First-principles data

At the r2SCAN+rVV10 level, a free-standing (-101) film of 8 cation layers cut from monoclinic (P21/c) HfO2 (with 3 NH3 taken up on each face per 35 Å² cell) (remark: not checked against measurements) shows a ⟨q$_{Bader}$⟩ of cations in cation layer 1 (surface layer = 1, average of both faces) of 2.62 e, a ⟨q$_{Bader}$⟩ of cations in cation layer 2 (surface layer = 1, average of both faces) of 2.66 e, a ⟨q$_{Bader}$⟩ of cations in cation layer 3 (surface layer = 1, average of both faces) of 2.65 e and a ⟨q$_{Bader}$⟩ of cations in cation layer 4 (surface layer = 1, average of both faces) of 2.65 e.
At the r2SCAN+rVV10 level, free-standing SnO$_{2}$(110) (α-PbO$_{2}$-type parent phase, Pbcn, No. 60, thickness of 2 cation layers) (indices based on a 4.7 × 5.7 × 5.2 Å unit cell, bare surfaces) (remark: not checked against measurements) shows a ⟨q$_{Bader}$⟩ of cations in cation layer 1 (surface layer = 1, average of both faces) of 2.52 e.
At the r2SCAN+rVV10 level, a free-standing (100) slab of antipolar orthorhombic (Pbca) Hf$_{0.5}$Zr$_{0.5}$O$_{2}$ with 6 cation layers (1 HCl adsorbed on each side of the slab per 27 Å² cell, Hf and Zr on alternating planes, indexed to a 10.0 × 5.2 × 5.1 Å bulk cell) (remark: not checked against measurements) shows a ⟨q$_{Bader}$⟩ of cations in cation layer 1 (surface layer = 1, average of both faces) of 2.62 e, a ⟨q$_{Bader}$⟩ of cations in cation layer 2 (surface layer = 1, average of both faces) of 2.67 e and a ⟨q$_{Bader}$⟩ of cations in cation layer 3 (surface layer = 1, average of both faces) of 2.67 e.
At the r2SCAN+rVV10 level, a free-standing (001) film of 6 cation layers cut from brookite (Pbca) TiO2 (indexed on a 9.2 × 5.4 × 5.1 Å cell, with 1 × (O replaced by 2 Cl) on each face per 50 Å² cell) (remark: not checked against measurements) shows a ⟨q$_{Bader}$⟩ of cations in cation layer 1 (surface layer = 1, average of both faces) of 2.25 e, a ⟨q$_{Bader}$⟩ of cations in cation layer 2 (surface layer = 1, average of both faces) of 2.34 e and a ⟨q$_{Bader}$⟩ of cations in cation layer 3 (surface layer = 1, average of both faces) of 2.35 e.
According to r2SCAN+rVV10, a free-standing 4-cation-layer film of hexagonal P-3m1 La$_{2}$O$_{3}$ with (10$\bar{1}$0) faces (2×1 slab supercell, top and bottom each binding 2 HF per 48 Å² cell, (hkl) in the 3.9 × 3.9 × 6.1 Å setting) (remark: not checked against measurements) has a ⟨q$_{Bader}$⟩ of cations in cation layer 1 (surface layer = 1, average of both faces) of 2.15 e and a ⟨q$_{Bader}$⟩ of cations in cation layer 2 (surface layer = 1, average of both faces) of 2.08 e.
According to r2SCAN+rVV10, an isolated slab of 7 cation layers cut parallel to the (010) plane of β-Ga$_{2}$O$_{3}$ (space group C2/m) (indices based on a 12.2 × 3.0 × 5.8 Å unit cell, bare surfaces) (remark: not checked against measurements) has a ⟨q$_{Bader}$⟩ of cations in cation layer 1 (surface layer = 1, average of both faces) of 1.89 e, a ⟨q$_{Bader}$⟩ of cations in cation layer 2 (surface layer = 1, average of both faces) of 1.92 e, a ⟨q$_{Bader}$⟩ of cations in cation layer 3 (surface layer = 1, average of both faces) of 1.95 e and a ⟨q$_{Bader}$⟩ of cations in cation layer 4 (surface layer = 1, average of both faces) of 1.96 e.